{"formula": "Hf₂TaInC (hafnium tantalum indium carbide)", "sg": "P4/mmm, no. 123", "xc": "HSE06", "lowest q = 0 optical phonon frequency ν_opt (minus sign if imaginary) [1/cm]": 66.54}
{"formula": "ordered AlP₀.₂₅As₀.₂₅Sb₀.₅", "sg": "P-4m2, no. 115", "xc": "SevenNet-l3i5 (machine-learned potential)", "lowest q = 0 optical phonon frequency ν_opt (minus sign if imaginary) [1/cm]": 62.88}
{"formula": "Ca₃Cu₂Zn₂P₄ (calcium copper zinc phosphide)", "sg": "P-3m1, no. 164", "xc": "PET-MAD-S 1.6 (machine-learned potential)", "lowest q = 0 optical phonon frequency ν_opt (minus sign if imaginary) [1/cm]": 62.63}
{"formula": "KHI₂", "sg": "I4/mcm, no. 140", "xc": "sX-LDA", "lowest q = 0 optical phonon frequency ν_opt (minus sign if imaginary) [1/cm]": 28.55}
{"formula": "LiScIrSb (lithium scandium iridium antimonide)", "sg": "F-43m, no. 216", "xc": "PBEsol", "lowest q = 0 optical phonon frequency ν_opt (minus sign if imaginary) [1/cm]": 144.0}
{"formula": "Li2LaInO4", "sg": "I-42m", "xc": "HSEsol", "lowest q = 0 optical phonon frequency ν_opt (minus sign if imaginary) [1/cm]": 161.1}
{"formula": "In₂BiSbS₄", "sg": "P2/m, no. 10", "xc": "LDA", "lowest q = 0 optical phonon frequency ν_opt (minus sign if imaginary) [1/cm]": 20.87}
{"formula": "Hf₂ZrTi₃N₆ (hafnium zirconium titanium nitride)", "sg": "C2/m, no. 12", "case": "uniaxial strain ε = +0.8% along [100]", "xc": "PET-MAD-S 1.6 (machine-learned potential)", "lowest q = 0 optical phonon frequency ν_opt (minus sign if imaginary) [1/cm]": 106.2}
{"formula": "Ir3Zn", "sg": "P-6m2", "xc": "HSE06", "lowest q = 0 optical phonon frequency ν_opt (minus sign if imaginary) [1/cm]": 72.49}
{"formula": "ordered YInSe₂.₅S₀.₅", "sg": "Cm, no. 8", "case": "uniaxial strain ε = -4.5% along [001]", "xc": "rVV10", "lowest q = 0 optical phonon frequency ν_opt (minus sign if imaginary) [1/cm]": 24.27}
{"formula": "epsilon-tantalum(III) nitride", "sg": "P-62m, no. 189", "case": "8 GPa", "xc": "r2SCAN", "lowest q = 0 optical phonon frequency ν_opt (minus sign if imaginary) [1/cm]": 152.6}
{"formula": "BaSnS₂ (barium tin sulfide)", "sg": "Pm, no. 6", "xc": "r2SCAN", "lowest q = 0 optical phonon frequency ν_opt (minus sign if imaginary) [1/cm]": 65.63}
{"formula": "Pb₂C (lead carbide)", "sg": "I-4m2, no. 119", "xc": "LDA", "lowest q = 0 optical phonon frequency ν_opt (minus sign if imaginary) [1/cm]": 24.82}
{"formula": "SnS", "sg": "P63mc", "case": "on the lattice of SnSe", "xc": "rVV10", "lowest q = 0 optical phonon frequency ν_opt (minus sign if imaginary) [1/cm]": 17.01}
{"formula": "Cs₂KRuH₆ (cesium potassium ruthenium hydride)", "sg": "Fm-3m, no. 225", "xc": "PBEsol", "lowest q = 0 optical phonon frequency ν_opt (minus sign if imaginary) [1/cm]": 66.15}
{"formula": "Cu₃AsS₄", "sg": "I-42m, no. 121", "xc": "HSE06", "lowest q = 0 optical phonon frequency ν_opt (minus sign if imaginary) [1/cm]": 68.65}
{"formula": "AgAl₂AsTe₂", "sg": "I-4m2, no. 119", "xc": "r2SCAN", "lowest q = 0 optical phonon frequency ν_opt (minus sign if imaginary) [1/cm]": 37.64, "lattice thermal conductivity at 300 K, averaged over x, y and z [W m-1 K-1]": 3.008, "lattice thermal conductivity perpendicular to the c axis at 300 K [W m-1 K-1]": 3.808, "direction-averaged lattice contribution to the thermal conductivity at 300 K with every element isotopically pure [W m-1 K-1]": 3.030}
{"formula": "BiGaF₆ (bismuth gallium fluoride)", "sg": "R-3, no. 148", "case": "ε_biax = -0.5% in the (11-20) plane", "xc": "PET-OMAD-S (machine-learned potential)", "lowest q = 0 optical phonon frequency ν_opt (minus sign if imaginary) [1/cm]": 97.75}
{"formula": "TiNbC₂ (titanium niobium carbide)", "sg": "R3m, no. 160", "xc": "PET-OMat-S (machine-learned potential)", "lowest q = 0 optical phonon frequency ν_opt (minus sign if imaginary) [1/cm]": 195.4}
{"formula": "VF2Cl2", "sg": "P2/c", "case": "at 6 GPa", "xc": "r²SCAN+D3(BJ)", "lowest q = 0 optical phonon frequency ν_opt (minus sign if imaginary) [1/cm]": 99.16}
{"formula": "RbInSe (rubidium indium selenide)", "sg": "Cmcm, no. 63", "case": "uniaxial strain ε = -1% along [010]", "xc": "PBEsol", "lowest q = 0 optical phonon frequency ν_opt (minus sign if imaginary) [1/cm]": 41.23}
{"formula": "Mg₂SiTe₄", "sg": "I-42m, no. 121", "xc": "PBEsol", "lowest q = 0 optical phonon frequency ν_opt (minus sign if imaginary) [1/cm]": 42.89, "orientationally averaged electronic relative permittivity ε_r,∞": 6.765, "polarization-averaged long-wavelength refractive index": 2.601, "optical birefringence (extraordinary minus ordinary)": -0.017}
{"formula": "Ga₅N₃P₂", "sg": "R3m, no. 160", "xc": "r2SCAN", "lowest q = 0 optical phonon frequency ν_opt (minus sign if imaginary) [1/cm]": 66.23}
{"formula": "In₂Al₄N₃As₃", "sg": "P3m1, no. 156", "xc": "PBEsol", "lowest q = 0 optical phonon frequency ν_opt (minus sign if imaginary) [1/cm]": 21.39}
{"formula": "CoNiGe2Si2", "sg": "R-3m", "xc": "PET-OMat-S (machine-learned potential)", "lowest q = 0 optical phonon frequency ν_opt (minus sign if imaginary) [1/cm]": 85.92}
{"formula": "wurtzite boron monophosphide", "case": "+2.25% biaxial strain parallel to (11-20), zero out-of-plane strain", "xc": "HSE06", "lowest q = 0 optical phonon frequency ν_opt (minus sign if imaginary) [1/cm]": 226.3}
{"formula": "magnesium fluorozirconate", "sg": "R-3, no. 148", "xc": "revPBE0+SOC", "lowest q = 0 optical phonon frequency ν_opt (minus sign if imaginary) [1/cm]": 38.60}
{"formula": "K₂ZnGeCl₆", "sg": "R3, no. 146", "case": "ε_biax = -1.5% in the (10-10) plane", "xc": "PET-OMAD-S (machine-learned potential)", "lowest q = 0 optical phonon frequency ν_opt (minus sign if imaginary) [1/cm]": 39.36}
{"formula": "Au-Sn compound AuSn₂", "sg": "R-3m, no. 166", "case": "+2.25% shear, axes [11-20] and [0001]", "xc": "PBEsol", "lowest q = 0 optical phonon frequency ν_opt (minus sign if imaginary) [1/cm]": 98.30}
{"formula": "Ca₅B₃O₉F", "sg": "Cm, no. 8", "xc": "PBEsol", "lowest q = 0 optical phonon frequency ν_opt (minus sign if imaginary) [1/cm]": 37.50, "orientationally averaged electronic relative permittivity ε_r,∞": 2.988, "polarization-averaged long-wavelength refractive index": 1.728}
{"formula": "CrPt2", "sg": "Immm", "xc": "SG4", "remark": "not the ground state; doubtful", "lowest q = 0 optical phonon frequency ν_opt (minus sign if imaginary) [1/cm]": 112.5}
{"formula": "HfWS₂Se₂", "sg": "C2/m, no. 12", "case": "lattice parameters set to HfTiS₂Se₂ values", "xc": "rVV10", "lowest q = 0 optical phonon frequency ν_opt (minus sign if imaginary) [1/cm]": 31.81}